First-principles data

Si(100)-p(2×2) (clean, buckled dimers), Si atom (bonded to 2 H and 2 I) of intact adsorbed SiH2I2, coverage = 0.85/nm2 by r²SCAN ΔSCF on r²SCAN+rVV10 geometries (remark: its lab check passed, but had no case like this; at best metastable, as a reacted form is lower; less sure, as electrons probably drifted into a level that the hole pulls down) => Si 2p3/2 binding energy (referenced to the vacuum level of the adsorbate-free surface, calibrated to one measured line) 106.92 eV, Si 2p3/2 BE shift from the substrate signal 2.67 eV, final-state component of the Si 2p3/2 CLS (referenced to the substrate line) 0.67 eV
(101) surface of α-cristobalite SiO₂ bearing 2.4 trimethylsiloxy and 2.4 OH groups per square nanometer, surface Si atom (bonded to O and 2 C, and to O of the adsorbate; 1.3 Å below the adsorbate-free surface's top heavy atom) beside reacted N2O (turned into CH3N2O (with CH3 from the slab, on Si)), coverage = 0.61/nm2 by PBEsol ΔSCF on r²SCAN+rVV10 geometries (remark: its lab check passed, but had no case like this; one of several forms of this termination; other products may be lower) => Si 2p3/2 binding energy (referenced to the vacuum level of the adsorbate-free surface, calibrated to one measured line) 106.35 eV, Si 2p3/2 BE shift from the substrate signal -1.23 eV